First-principles data

HISS gives tetragonal MgHfBi (P4/nmm, #129) a softest optical mode frequency at q = 0 (negative if unstable) of 71.10 cm^-1. r2SCAN meta-GGA gives tetragonal YCu3P (I4mm, #107) a softest optical mode frequency at q = 0 (negative if unstable) of 118.7 cm^-1. GFN1-xTB (tight binding) gives zinc-blende gallium monoarsenide (+3.6% strain applied along the [111] axis) a softest optical mode frequency at q = 0 (negative if unstable) of 192.5 cm^-1. PET-OMAD-S (machine-learned potential) predicts that Sc3As2Se (Immm) has a softest optical mode frequency at q = 0 (negative if unstable) of 105.1 cm^-1. HSEsol predicts that hexagonal CaAg2Sn3 (P6/mmm, #191) has a softest optical mode frequency at q = 0 (negative if unstable) of -25.74 cm^-1. PET-OMat-S+D3(BJ) (machine-learned potential) gives stannite Cu2ZnSiTe4 ((100) biaxial strain, ε = -1.2%) a softest optical mode frequency at q = 0 (negative if unstable) of 44.20 cm^-1. DFT (PBEsol) predicts that trigonal ordered In0.125Al0.875N (P3m1, #156) has a softest optical mode frequency at q = 0 (negative if unstable) of 64.33 cm^-1, an average lattice thermal conductivity at 300 K of 103.0 W/m·K, a basal-plane (⊥ c) lattice thermal conductivity at T = 300 K of 140.6 W/m·K, a lattice thermal conductivity parallel to c (300 K) of 27.73 W/m·K and a directionally averaged lattice thermal conductivity at 300 K without isotope scattering of 103.3 W/m·K. r2SCAN meta-GGA gives Ni2C (I4/mcm) (at 8 GPa) a softest optical mode frequency at q = 0 (negative if unstable) of -143.2 cm^-1. SevenNet-0 (machine-learned potential) gives rhombohedral Sn7Se5Te2 (R-3m, #166) (strained +6.75% in shear between [11-20] and [0001]) a softest optical mode frequency at q = 0 (negative if unstable) of -41.56 cm^-1. HSE06 hybrid DFT gives tetragonal Pt5Mg (P4/mmm, #123) a softest optical mode frequency at q = 0 (negative if unstable) of 48.79 cm^-1. r2SCAN meta-GGA gives Hg2Zn3S2Te3 (R3m) a softest optical mode frequency at q = 0 (negative if unstable) of 18.69 cm^-1. DFT (PBEsol) gives monoclinic Ag2HgCl2Br2 (C2, #5) (strained +3.38% in shear between [001] and [010]) a softest optical mode frequency at q = 0 (negative if unstable) of 20.74 cm^-1. PET-OMAD-S (machine-learned potential) gives trigonal Cd2HgZnTe4 (P3m1, #156) (strained +2.25% in shear between [0001] and [11-20]) a softest optical mode frequency at q = 0 (negative if unstable) of 19.13 cm^-1. DFT (PBEsol) predicts that Pd6Ge2Si (P-62m) has a softest optical mode frequency at q = 0 (negative if unstable) of 63.11 cm^-1, a ρ_ab (phonon-limited, 300 K) of 18.97 micro-ohm cm, a c-axis electron-phonon resistivity at 300 K of 15.11 micro-ohm cm, a λ_ep of 0.291 and an electron mean free path λ (300 K) of 10.91 nm. r2SCAN meta-GGA gives rhombohedral Ga2Al2BAs5 (R3m, #160) ((10-10) biaxial strain, ε = +0.5%) a softest optical mode frequency at q = 0 (negative if unstable) of 47.99 cm^-1. DFT (PBEsol) gives trigonal CaLaPt2Zn2 (P-3m1, #164) a softest optical mode frequency at q = 0 (negative if unstable) of 62.45 cm^-1.